{"formula": "As2 W1", "sg": "C2/m", "case": "Ir substitutional on W (Ir(W)), 1 in 12", "xc": "SG4", "remark": "doubtful: it includes the strain energy of another functional's geometry", "substitution energy [eV]": 0.65}
{"formula": "Hf2 Zn1", "sg": "I4/mmm", "case": "(100)-oriented surface, 11.2 Å film", "xc": "LDA", "remark": "doubtful: it includes the strain energy of another functional's geometry", "surface energy per unit area [J m⁻²]": 2.18}
{"formula": "Mo1 Ti3", "sg": "Fm-3m", "xc": "EAM (force field)", "Hill-averaged shear modulus GH [GPa]": 51.49, "modulus of elasticity (Hill average) [GPa]": 136.8, "highest Γ-point phonon frequency of the simulation cell [cm^-1]": 274.7, "Hill-averaged Poisson ratio": 0.328, "vL (polycrystal) [km/s]": 5.901, "transverse acoustic velocity vT in polycrystalline form [km/s]": 2.982}
{"formula": "HfPtCuIn", "sg": "F-43m", "case": "neutral O interstitial, 32-atom cell", "xc": "BEEF-vdW", "density of states within about 0.4 eV of the Fermi energy [states/eV per atom]": 0.331}